DFT results

formula, symmetry, system, method, remark, result
Co2Cu2In2BiSb, Pm, -, r2SCAN+rVV10, -, formation energy 0.18 eV/atom
Ag3AuY4, No. 123, "neutral Au self-interstitial, 32-atom cell, from the pure elements", r²SCAN, doubtful, formation energy 0.80 eV
HgS3Zn2, No. 160, -, WC, -, hole mass (harmonic mean over directions) 0.323 m_e
Ge2Sn, No. 63, -, LDA, -, density of states within about 0.4 eV of the Fermi level 0.205 states/eV per atom